| Crystal | Symmetry | Method | Result |
|---|---|---|---|
| CaCo2AsP | No. 107 | r²SCAN | Co 3d PDOS per atom integrated over occupied states 8.0; band center ε_3d − EF of occupied Co states -2.11 eV; As 4s PDOS per atom integrated over occupied states 1.7; band center ε_4s − EF of occupied As states -12.19 eV; As 4p PDOS per atom integrated over occupied states 4.0; band center ε_4p − EF of occupied As states -4.48 eV |
| ScCu4In | No. 216 | r²SCAN | single-crystal elastic constant C11 204 GPa; single-crystal elastic constant C12 89.9 GPa; single-crystal elastic constant C44 76.1 GPa |